DFT results

formula; method; E_seg per defect [eV]; grain boundary excess volume [Å]
a Σ17(223) grain boundary in Cu with S for its roomy atom and its tight atom taken out; PET-MAD (a learned potential); -0.472; 0.927